DFT results

At the DFT (PBE) level, H4 Li4 Rh1 (I4/m) shows a DOS within ~0.2 eV of E$_F$ of 0.139 states/eV per atom.

At the DFT (PBE) level, orthorhombic dinickel silicide shows a DOS within ~0.4 eV of E$_F$ of 0.424 states/eV per atom.

At the r2SCAN meta-GGA level, the neutral point defect V$_\text{Ta}$ in Mo2 N5 Ta1 W2 (P$\bar{6}$m2) (pure-element reservoirs, 40-atom supercell) shows a ΔE$_f$ of 1.4 eV.

At the PET-OMAD-S (machine-learned potential) level, Al1 B2 Ga1 N6 Sc2 (Cm) shows an average volume per atom of 10 Å3/atom.

According to DFT (PBE), Si substituting for Bi in a sheet of BiTeI (under +0.75% of biaxial strain in its plane, 8.33% Si) (remark: doubtful) has a VBM depth below vacuum of 5.2 eV.

At the PBEsol+D3(BJ) level, an Al2 In1 N3(11$\bar{2}$0) slab (P3m1) (film 9.8 angstroms in thickness) shows a calculated energy gap of 1.1 eV.

At the TPSS level, Al4PN2As (Amm2) shows a DOS within ~0.4 eV of E$_F$ of 0.119 states/eV per atom.

At the r2SCAN meta-GGA level, a Ca2 H6 Os1(111) slab (Fm$\bar{3}$m) (film 12.4 angstroms in thickness) (remark: doubtful: it includes the strain energy of another functional's geometry) shows a surface energy γ of 0.6 J/m2.

At the HSE06 hybrid DFT level, a (100) thin film of Bi1 K1 Mg1 (slab thickness of about 7 Å, indexed in the ordered cell, K atoms nearest the surface replaced with Tl) shows a calculated energy gap of 0.6 eV.

According to PBE0@PBE, Cl substituting for Br (site 2 of 2) in SbBr3 (C2/m) (1 in 24) has a calculated largest spacing between adjacent energy levels near the Fermi level of 3.699 eV and a calculated occupied-unoccupied gap of 3.699 eV.

According to r2SCAN meta-GGA, Ag2 Cl6 Re1 (R$\bar{3}$) (remark: doubtful: it includes the strain energy of another functional's geometry) has a heat of formation of -0.8 eV/atom.

At the DFT-LDA level, a 2D slab of ferrous sulfide (P4/nmm) (5-layer slab) (remark: doubtful) shows a DOS within ~0.2 eV of E$_F$ of 0.539 states/eV per atom.

At the SevenNet-l3i5 (machine-learned potential) level, a neutral O vacancy (site 1 of 2) in Mg2GeSiO6 (R3) (40-atom cell, from the pure elements) shows a ΔE$_f$ of 6.0 eV.

According to HSEsol, an Al1 Cu2 Ga1 O4(001) slab (Pnnm) (film 4.4 angstroms in thickness) has an electron affinity of 3.3 eV.

At the WC level, C1 In2 O1 (R3m) (remark: doubtful) shows a ⟨v$_F$⟩ of 3.703 10⁵ m/s.

At the HSE06@PBE level, the (110) surface of LiAgTe (F-43m) (9.2 Å film) shows a calculated smallest direct gap of 2.011 eV.

According to DFT (PBE), a manganese phosphide(100) slab (Pnma) (film 7.8 angstroms in thickness) (remark: doubtful) has a DOS within ~0.2 eV of E$_F$ of 0.988 states/eV per atom.

At the PBE+D3(BJ) level, Bi1 S2 Sb3 Se1 Te3 (Cm) shows an avg. distance from S to its 3 NNs of 2.796 Å.

At the r2SCAN meta-GGA level, the point defect Sr$_\text{Ba}$ in Ba2 O6 Ru1 Zr1 (P4/mmm) (1 out of 8) shows an a of 4.107 Å, a lattice parameter c of 8.198 Å, a mean dopant–neighbour distance over the 12 closest atoms of 2.870 Å and an atomic volume change ΔΩ/Ω$_0$ of -0.604 %.

According to r2SCAN meta-GGA, As6 B5 Ga1 (Pmm2) has an a of 3.473 Å, a cell length b of 10.50 Å and a lattice parameter c of 4.945 Å.

At the DFT (PBEsol) level, Li1 Mg6 Mn1 O8 (P4/mmm) shows an a of 4.196 Å and a lattice parameter c of 8.399 Å.

According to DFT (PBEsol), Cr1 Si6 Ta2 (C222) has a DOS within ~0.2 eV of E$_F$ of 0.393 states/eV per atom.

According to r2SCAN meta-GGA, a strontium hydride bromide(100) slab (P4/nmm) (film 10.5 angstroms in thickness) has a slab thickness between the outermost nuclei of 8.724 Å and a separation of the closest pair of atoms of 2.398 Å.

At the DFT (PBE) level, a sheet of TaAsBr (remark: doubtful) shows a WF of 3.9 eV.